Simulation summary

[PBE+D3(BJ)] ReMoS2Te2 (space group P3m1), antimony at the tellurium position (next to 3 Re), sublattice concentration 1/8: lattice parameter along the a axis = 3.283 Å, unit-cell edge length c = 12.85 Å, mean distance between the dopant and its 3 nearest neighbours = 2.801 Å, change in average atomic volume = -0.149 %
[DFT (PBEsol)] Y2TeSe (space group R-3m): lattice parameter along the a axis = 4.142 Å, unit-cell edge length c = 20.67 Å
[r2SCAN meta-GGA] HfWN2 (space group P-6m2), oxygen at the nitrogen position, sublattice concentration 1/18: lattice parameter along the a axis = 2.933 Å, unit-cell edge length c = 5.889 Å, mean distance between the dopant and its 6 nearest neighbours = 2.270 Å, change in average atomic volume = 0.109 %
[r2SCAN meta-GGA] Ba2BiTaO6 (space group C2/m): lattice parameter along the a axis = 10.47 Å, unit-cell parameter b = 6.050 Å, unit-cell edge length c = 6.115 Å, ρ = 7.992 g/cm^3, mean NN distance = 2.173 Å, β angle of the conventional unit cell = 125.3 degrees
[PBE+D3(BJ)] PTeAsSe2 (space group Cm): lattice parameter along the a axis = 13.28 Å, unit-cell parameter b = 3.759 Å, unit-cell edge length c = 9.319 Å, ρ = 5.616 g/cm^3, mean NN distance = 2.517 Å, β angle of the conventional unit cell = 95.76 degrees
[DFT (PBEsol)] CoNiSi4 (space group R-3m), arsenic at the silicon position (10-fold site), sublattice concentration 1/16: lattice parameter along the a axis = 3.792 Å, unit-cell edge length c = 18.57 Å, mean distance between the dopant and its 10 nearest neighbours = 2.562 Å, change in average atomic volume = 1.591 %
[DFT (PBEsol)] ZnGa2O4 (space group I41/amd), aluminum at the zinc position, sublattice concentration 1/4: lattice parameter along the a axis = 5.914 Å, unit-cell edge length c = 8.379 Å, mean distance between the dopant and its 4 nearest neighbours = 1.837 Å, change in average atomic volume = 0.613 %
[PBE+D3(BJ)] VNbS4 (space group Pm): lattice parameter along the a axis = 5.588 Å, unit-cell parameter b = 3.232 Å, unit-cell edge length c = 6.098 Å, ρ = 4.310 g/cm^3, mean NN distance = 2.382 Å, β angle of the conventional unit cell = 107.8 degrees
[r²SCAN+D3(BJ)] TeSe (space group P2), Sb substituting for Te (next to 2 Se), 16.7% Sb: lattice parameter along the a axis = 5.439 Å, unit-cell parameter b = 4.340 Å, mean distance between the dopant and its 2 nearest neighbours = 2.685 Å, change in average atomic volume = -3.064 %
[DFT (PBE)] NbN, film, in (10-10) orientation,, approximately 8 Å thick: lattice parameter along the a axis = 2.982 Å, unit-cell parameter b = 5.567 Å, mean NN distance = 2.156 Å, separation of the outermost nuclei along the surface normal = 6.455 Å
[r2SCAN meta-GGA] Mg4Ag3Au (space group Im-3m), cadmium at the magnesium position, sublattice concentration 1/16: lattice parameter along the a axis = 6.589 Å, mean distance between the dopant and its 8 nearest neighbours = 2.888 Å, change in average atomic volume = 0.323 %
[DFT (PBEsol)] InAlAsSb (space group P3m1): lattice parameter along the a axis = 4.327 Å, unit-cell edge length c = 7.088 Å
[DFT (PBE)] NaAgN2O4 (space group Cm), carbon at the nitrogen position (site 2 of 2), 25% C doping: lattice parameter along the a axis = 8.348 Å, unit-cell parameter b = 3.681 Å, unit-cell edge length c = 8.352 Å, mean distance between the dopant and its 2 nearest neighbours = 1.242 Å, change in average atomic volume = 4.365 %
[DFT (PBEsol)] diopside (CaMgSi2O6) (space group C2/c), copper at the magnesium position, sublattice concentration 1/4: lattice parameter along the a axis = 9.812 Å, unit-cell parameter b = 8.939 Å, unit-cell edge length c = 5.243 Å, mean distance between the dopant and its 6 nearest neighbours = 2.094 Å, change in average atomic volume = 0.191 %
[DFT (PBEsol)] GeSiO4 (space group C2221), aluminum at the silicon position, sublattice concentration 1/4: lattice parameter along the a axis = 7.197 Å, unit-cell parameter b = 7.189 Å, unit-cell edge length c = 7.033 Å, mean distance between the dopant and its 4 nearest neighbours = 1.747 Å, change in average atomic volume = 3.956 %
[DFT (PBE)] YZn5 (space group P6/mmm), lutetium at the yttrium position, 16.7% Lu doping: lattice parameter along the a axis = 5.307 Å, unit-cell edge length c = 4.204 Å, mean distance between the dopant and its 18 nearest neighbours = 3.268 Å, change in average atomic volume = -0.401 %
[PBE+D3(BJ)] WS2 (space group Pmn21): lattice parameter along the a axis = 3.198 Å, unit-cell parameter b = 5.685 Å, unit-cell edge length c = 11.73 Å, ρ = 7.727 g/cm^3, mean NN distance = 2.413 Å, average interlayer spacing = 5.863 Å [expt.: WS2 (C7, P63/mmc): density 7.5 g/cm³]
[DFT (PBE)] LaZr3Si4 (space group Pm), niobium at the zirconium position (site 2 of 3), -0.75% biaxial strain in the (001) plane (indexed on the ordered cell), 8.33% Nb doping: lattice parameter along the a axis = 5.474 Å, unit-cell parameter b = 3.797 Å, unit-cell edge length c = 7.459 Å, mean distance between the dopant and its 7 nearest neighbours = 2.769 Å, change in average atomic volume = -0.670 %
[DFT (PBEsol)] MgCd2ZnTe4 (space group I-4): lattice parameter along the a axis = 6.368 Å, unit-cell edge length c = 12.76 Å, ρ = 5.297 g/cm^3, mean NN distance = 2.699 Å, average bond length from Te to its 4 closest atoms = 2.760 Å
[DFT (PBEsol)] hexagonal Laves phase TiFe2: lattice parameter along the a axis = 4.657 Å, unit-cell edge length c = 7.648 Å [expt.: a = 4.779, c = 7.76 Å (MgZn2 type)]
[r2SCAN meta-GGA] AcN (space group P63mc), carbon at the nitrogen position, sublattice concentration 1/24: lattice parameter along the a axis = 4.297 Å, unit-cell edge length c = 6.241 Å, mean distance between the dopant and its 4 nearest neighbours = 2.618 Å, change in average atomic volume = -0.015 %
[rev-vdW-DF2] TaMoSTe3 (space group P3m1): lattice parameter along the a axis = 3.510 Å, unit-cell edge length c = 13.62 Å
[DFT-LDA] wurtzite SiGe (space group P63mc): lattice parameter along the a axis = 3.881 Å, unit-cell edge length c = 6.413 Å
[PBE+D3(BJ)] TiSnS2Se2 (space group P2/m), Al substituting for Sn, 1 in 4: lattice parameter along the a axis = 5.740 Å, unit-cell parameter b = 3.529 Å, unit-cell edge length c = 6.310 Å, mean distance between the dopant and its 6 nearest neighbours = 2.472 Å, change in average atomic volume = -3.048 %